Computed values

formula & symmetry & theory & result \\
\hline
V$_6$AlAs & No. 200 & r²SCAN & average spin moment per V atom including induced moments 0.23 Bohr magnetons \\
Rb2RuCl4F2 & C2/m & r2SCAN+rVV10 & average spin moment per Ru atom including induced moments 2 Bohr magnetons \\